Task: estimate the r2SCAN result for Al5Pt4Ir8Sc9CsTe2 [No. 47].
Answer: atomic volume 19 Å^3/atom